| Crystal | Theory | Remark | Barrier height Φ_Bp [eV] |
|---|---|---|---|
| LuSn on amorphous ZrO2 | r2SCAN with HSE06 band edges | a learned potential made the glass; doubtful | 4.32 |